CoFe$_{2}$(11$\bar{2}$0) surface [P$\bar{6}$m2], 6.1 Å thick film / HSEsol / D(E) averaged from about 0.2 eV below to about 0.2 eV above E$_{F}$: 0.295 states/eV per atom / spin polarization P close to the Fermi level: -27.16 % / largest single-site spin moment (m$_{max}$): 3.238 μB
WCo3 [Pmmn], (100) surface, 6.1 Å film / GGA-PBEsol / D(E) averaged from about 0.2 eV below to about 0.2 eV above E$_{F}$: 0.974 states/eV per atom / spin polarization P close to the Fermi level: -49.22 % / largest single-site spin moment (m$_{max}$): 0.974 μB
AsIn$_{3}$NSb [Cm] / r2SCAN+SOC / D(E) averaged from about 0.2 eV below to about 0.2 eV above E$_{F}$: 0.090 states/eV per atom
As$_{2}$EuRu$_{2}$, (101)-oriented film, t ≈ 8 Å, outermost As atoms replaced with Sb / PBEsol+U / D(E) averaged from about 0.2 eV below to about 0.2 eV above E$_{F}$: 0.824 states/eV per atom / spin polarization P close to the Fermi level: 1.57 % / largest single-site spin moment (m$_{max}$): 6.726 μB
IrNb(001) surface [P2$_{1}$/m], 4.9 Å thick film / HSE / D(E) averaged from about 0.2 eV below to about 0.2 eV above E$_{F}$: 0.494 states/eV per atom
BNbW(001) surface [Cmcm], 7.9 Å thick film / GGA-PBEsol / D(E) averaged from about 0.2 eV below to about 0.2 eV above E$_{F}$: 0.671 states/eV per atom
Ir$_{4}$Sc$_{3}$Ti(110) surface [P4/mmm], 4.4 Å thick film / BLYP / D(E) averaged from about 0.2 eV below to about 0.2 eV above E$_{F}$: 0.540 states/eV per atom
CaTl$_{3}$(111) surface [Pm$\bar{3}$m], 22.0 Å thick film / GGA-PBEsol / D(E) averaged from about 0.2 eV below to about 0.2 eV above E$_{F}$: 0.581 states/eV per atom